[r2SCAN+rVV10] Tl3AcBi2Te6 (space group No. 12): atomic volume = 36 Å^3/atom
[r2SCAN+U shifted to the HSE06 gap] Cs3Rb3ZnCoO5 (space group No. 8): calculated absorption onset relative to the band gap = 0.46 eV, threshold energy for direct absorption of 10 per micrometer = 3.91 eV, direct absorption coefficient at 589 nm = 0.00 per μm, limiting efficiency of a 0.5-micrometre-thick solar cell based on the direct absorption spectrum = 4.3 %
[HSE06] LiGeBS4 (space group No. 82): calculated lowest direct bandgap = 4.09 eV, calculated band gap with SOC = 3.67 eV
[r2SCAN shifted to the HSE06 gap] NaCuScCl6 (space group C2): threshold energy for direct absorption of 1 per micrometer = 2.99 eV, calculated absorption onset relative to the band gap = 0.03 eV, threshold energy for direct absorption of 10 per micrometer = 3.94 eV, direct absorption coefficient at 589 nm = 0.00 per μm, limiting efficiency of a 0.5-micrometre-thick solar cell based on the direct absorption spectrum = 2.7 %
[r2SCAN + spin-orbit coupling] CaLaMgAl2Si3O12(OH) (space group No. 11): spin-orbit-induced spin splitting in the valence band = 0.00 meV, spin-splitting parameter α of the valence band = 0.00 eV Å, CB spin splitting = 0.00 meV, SOC-induced spin-splitting parameter α (conduction band) = 0.00 eV Å
[r2SCAN] Pd5Sb (space group No. 12), 121Sb Mössbauer spectrum: isomeric shift of Sb referred to InSb = 1.49 mm/s, Sb quadrupole coupling constant = 1.77 mm/s, Sb-site V_zz = -4.04 ×10²¹ V/m², asymmetry parameter of the electric field gradient at Sb = 0.26
[r2SCAN shifted to the HSE06 gap] KH5 (space group No. 44): threshold energy for direct absorption of 1 per micrometer = 4.51 eV, calculated absorption onset relative to the band gap = 0.45 eV, threshold energy for direct absorption of 10 per micrometer = 4.60 eV, direct absorption coefficient at 589 nm = 0.00 per μm, limiting efficiency of a 0.5-micrometre-thick solar cell based on the direct absorption spectrum = 0.0 %
[r2SCAN] Sr2Ni3RhAs4 (space group No. 115): As 4p electron count per atom (filled states) = 3.9, band center ε_4p − E_F of occupied As states = -3.87 eV